crystal, symmetry, system, theory, result
CdI2-type GeI2, No. 164, +0.75% biaxial strain in the (0001) plane, r2SCAN+rVV10, strain perpendicular to the (0001) plane -0.553 %
rutile TiO2, No. 136, -, AM05, lowest zone-centre optic mode frequency (negative when imaginary) -34.73 1/cm